Calculated properties

LiGa(110)/hafnium silicate (100) junction / r2SCAN+rVV10 / shortest film–substrate distance: 1.85 angstrom / dipole-induced potential shift at the interface: 0.115 eV
osmium monosilicide (110)/silicon(110) junction / r2SCAN+rVV10 / ideal work of separation: 3.10 J m⁻² / shortest film–substrate distance: 2.27 angstrom / dipole-induced potential shift at the interface: 0.478 eV
zinc rhodium oxide (100)/monoclinic gallium oxide (100) interface / r2SCAN+rVV10 with HSE06 band edges / E<sub>v</sub>(ZnRh<sub>2</sub>O<sub>4</sub>) - E<sub>v</sub>(Ga<sub>2</sub>O<sub>3</sub>): 1.24 eV / E<sub>c</sub>(ZnRh<sub>2</sub>O<sub>4</sub>) - E<sub>c</sub>(Ga<sub>2</sub>O<sub>3</sub>): 0.0105 eV
AlGa<sub>3</sub>N<sub>4</sub>(010) [wurtzite (11-20)]/Bi<sub>2</sub>MoO<sub>6</sub>(120) interface / r2SCAN+rVV10 with HSE06 band edges / E<sub>v</sub>(AlGa<sub>3</sub>N<sub>4</sub>) - E<sub>v</sub>(Bi<sub>2</sub>MoO<sub>6</sub>): 1.16 eV / E<sub>c</sub>(AlGa<sub>3</sub>N<sub>4</sub>) - E<sub>c</sub>(Bi<sub>2</sub>MoO<sub>6</sub>): 1.85 eV
platinum(111)/HoHg(110) junction, lattice match 4 / r2SCAN+rVV10 / ideal work of separation: 4.19 J m⁻² / shortest film–substrate distance: 2.55 angstrom / contact potential difference Φ(Pt) − Φ(HoHg): 2.08 eV
copper antimony disulfide (001)/arsenic telluride (001) interface / r2SCAN+rVV10 with HSE06 band edges / E<sub>v</sub>(CuSbS<sub>2</sub>) - E<sub>v</sub>(As<sub>2</sub>Te<sub>3</sub>): -0.354 eV / E<sub>c</sub>(CuSbS<sub>2</sub>) - E<sub>c</sub>(As<sub>2</sub>Te<sub>3</sub>): 0.620 eV
BaZnS<sub>2</sub> (Pnma, No. 62) / DFT (r2SCAN) / net magnetic moment μ: 0.00 Bohr magnetons per atom
orthorhombic barium titanate (010)/rubidium auride (110) junction / r2SCAN+rVV10 / ideal work of separation: 0.954 J m⁻² / shortest film–substrate distance: 2.77 angstrom / dipole-induced potential shift at the interface: 1.07 eV